## ordered In0.2Al0.8Sb (Imm2)
r²SCAN's bands fitted to HSE06's (with spin-orbit coupling) results
band gap used in the calculation (HSE06 with spin-orbit coupling): 1.41 eV

## Sc4InN3 (10-12) surface (P6_3/mmc)
r2SCAN results
E_vac − E_F: 3.07 eV

## LaAgSe2 (P21/c)
r2SCAN results
ρ: 6.60 g/cm³
formation energy ΔE_cp relative to the most competing phases: -14 meV/atom
cohesion energy: 4.50 eV/atom

## BGGSe (BaGa2GeSe6) (P1)
r²SCANh results
static k value: 14.0

## Ag2V2O7 (C2/c)
r²SCAN+U results
bulk modulus: 56 GPa

## Zn5OS4 (I-4m2)
HSE06 results
calculated E_g^dir: 2.79 eV

## Mn2Ir (Cmmm)
r2SCAN results
largest local moment: 3.68 Bohr magnetons
saturation magnetization: 0.00 T
magnitude of the spin polarization at the Fermi level: 0.00 %
magnetic energy difference ΔE = E_other − E_FM (lowest-energy other order): -301 meV per magnetic atom

## KZr5S8 (C2/m)
r2SCAN results
remark: the magnetic order is undecided
total magnetic moment per atom: 0.00 μB/atom

## Zn4O3S (I-42m)
r2SCAN results
calculated VBM–CBM gap: 1.31 eV

## Zr2SeS2 (C2/m)
r2SCAN results
ρ: 5.03 g/cm³
formation energy ΔE_cp relative to the most competing phases: 11 meV/atom
cohesion energy: 5.73 eV/atom
N(E_F): 0.47 per eV per atom

## VWMnB4 (Imm2)
r2SCAN results
largest local moment: 2.44 Bohr magnetons
saturation magnetization: 0.00 T
magnitude of the spin polarization at the Fermi level: 0.00 %
magnetic energy difference ΔE = E_other − E_FM (lowest-energy other order): -26 meV per magnetic atom

## Zr3Al2N (110) surface (P4_132)
r2SCAN results
surface energy γ: 1.89 J m-2